Computed values

Ta8PdPt in P-1 | PET-MAD-S 1.6 (machine-learned potential) | compression modulus 174 GPa
Ag2Bi2O2SSe in P4mm, P substituting for S, 1 in 4 | r²SCAN+D3(BJ) | cell length a 3.949 Å | unit cell dimension c 9.311 Å | ⟨d_NN⟩ (dopant site, 4-fold coordination) 2.570 Å | lattice volume change on a per-atom basis 0.242 %
MgRhSi2 in Cmcm | DFT (PBEsol) | V/N 15 Å3/atom
tetragonal Al3Co in P4_2/mnm, tetragonal, (100) surface, 15.5 Å film | HSE06 hybrid DFT | calculated band gap E_g 0.0 eV
triclinic BiHg5Te6 in P1, triclinic, close pair | DFT (PBEsol) | pair interaction energy E_int (negative values indicate attraction) -0.384 eV
tetragonal GaRhRuTa in I-4m2, tetragonal, (100) surface, 10.3 Å film | AM05 | work function φ 4.3 eV
trigonal Zn2AgY3Mg3 in P31m, trigonal, neutral Zn-on-Y antisite defect, 27-atom cell, from the pure elements | BEEF-vdW | defect formation energy 1.2 eV
Au2SiTe4, (101) slab, about 10 Å thick (on the ordered crystal's own axes) | DFT (PBEsol) | cell length a 5.782 Å | length of lattice vector b 13.34 Å | nearest-neighbor distance averaged over all atoms 2.558 Å | thickness excluding van der Waals radii 9.188 Å
hexagonal Mo3Ta4 in P6/mmm, hexagonal | r2SCAN meta-GGA | crystal density 13.77 g/cm³ | nearest-neighbor distance averaged over all atoms 2.690 Å | cell length a 5.140 Å | unit cell dimension c 5.331 Å | average nearest-neighbor distance around Mo (CN = 4) 2.570 Å
orthorhombic ordered CdS0.6Te0.4 in Imm2, orthorhombic | Stillinger-Weber (force field) (remark: without LO-TO splitting) | highest-frequency Γ mode without LO–TO splitting 365 cm⁻¹
orthorhombic Zn3Zr2 in Fdd2, orthorhombic, (100) surface, 4.6 Å film | HSE06 hybrid DFT | work function φ 4.1 eV
monoclinic Ga3Al2Zn2Ba in Cm, monoclinic | WC (remark: doubtful: it includes the strain energy of another functional's geometry) | formation energy referenced to the Immm phases of BaZn2Al5 and BaZn2Ga5 -3.987 meV atom⁻¹
orthorhombic PdRa2O3 in Immm, orthorhombic, neutral vacancy on the O sublattice (next to 1 Pd), 30-atom cell, from the pure elements | r2SCAN meta-GGA | defect formation energy 3.6 eV
tetragonal Pd2Pt12MoV in I4/mmm, tetragonal | MACE-MPA-0 (machine-learned potential) | V/N 15 Å3/atom
monoclinic ordered MoSe0.5Te1.5 in Pm, monoclinic, freestanding sheet, 1 layer | rVV10 | calculated band gap E_g 0.0 eV
hexagonal SnPd2Sc in P6_3/mmc, hexagonal, (10-10) surface, 11.6 Å film | MS0 | work function φ 3.8 eV
Cs4ZnAs2 in R-3m, (11-20) surface, 12.3 Å film | HISS+SOC | calculated band gap E_g 1.0 eV
In5Nb2, (100) slab, about 10 Å thick, with Zn for the outermost In | HSEsol | calculated band gap E_g 0.0 eV
tetragonal AuPd2Pt9 in P4/mmm, tetragonal, neutral Pd-on-Pt antisite defect (site 2 of 4), 24-atom cell | SCAN+rVV10 | near-Fermi-level density of states (DOS, window half-width ≈ 0.4 eV) 1.395 states/eV per atom
orthorhombic V3C2 in Cmcm, orthorhombic, (010) surface, 13.9 Å film | r²SCAN+rVV10 | near-Fermi-level density of states (DOS, window half-width ≈ 0.2 eV) 0.540 states/eV per atom
tetragonal In2GeTe in I-42d, tetragonal | DFT (PBEsol) | compression modulus 42 GPa
Ga4AlP4As in I-4m2, (100) surface, 7.8 Å film | DFT (PBEsol) | surface energy σ 0.8 J/m^2
trigonal CoRh in P3m1, trigonal, Ni incorporated on the Co sublattice (site 6 of 7), 14.3% Ni | DFT-LDA | near-Fermi-level density of states (DOS, window half-width ≈ 0.4 eV) 1.370 states/eV per atom | degree of spin polarisation around E_F -13.29 % | total spin magnetic moment of the cell 12.26 μB | largest atomic spin magnetic moment 1.780 μB
tetragonal Al2Cu2PtIrTi2 in P-4m2, tetragonal, neutral vacancy on the Pt sublattice, 32-atom cell, from the pure elements | r2SCAN meta-GGA | defect formation energy 3.5 eV
antiperovskite Ca3SnO in Pm-3m, Ge substituting for Sn, 1 in 8 | r²SCAN+D3(BJ)-ATM | substitution energy E_sub 0.4 eV
tetragonal W2Ta in I4/mmm, tetragonal | rev-vdW-DF2 | near-Fermi-level density of states (DOS, window half-width ≈ 0.4 eV) 0.432 states/eV per atom
trigonal NbTa2Hf3N6 in P3m1, trigonal, O incorporated on the N sublattice (site 4 of 6), 1 in 24 | optB86b-vdW | near-Fermi-level density of states (DOS, window half-width ≈ 0.4 eV) 0.291 states/eV per atom
orthorhombic GaLiK2As2 in Cmce, orthorhombic, (110) surface, 14.4 Å film | HSE06 hybrid DFT | nearest-neighbor distance averaged over all atoms 2.765 Å | distance between the top and bottom atomic planes of the slab 13.13 Å | separation of the closest pair of atoms 2.328 Å
tetragonal Al2PdPtLa in P4/nmm, tetragonal, neutral Al-on-Pt antisite defect, 30-atom cell, from the pure elements | HSE06 hybrid DFT (remark: doubtful: it includes the strain energy of another functional's geometry) | defect formation energy 1.9 eV
monoclinic ZrNa2Se3 in C2/m, monoclinic, Ca incorporated on the Na sublattice (site 1 of 3), 1 in 12 | SOGGA (remark: doubtful: it includes the strain energy of another functional's geometry) | substitution energy E_sub -1.3 eV
trigonal Al5Co in P-3m1, trigonal, (10-10) surface, 7.3 Å film | r2SCAN meta-GGA | net magnetization 0.2 μB/atom
orthorhombic CrSbS3 in Pnma, orthorhombic, Br incorporated on the S sublattice (next to 2 Cr and 1 Sb), 1 in 24 | GAM (remark: doubtful: it includes the strain energy of another functional's geometry) | substitution energy E_sub -0.1 eV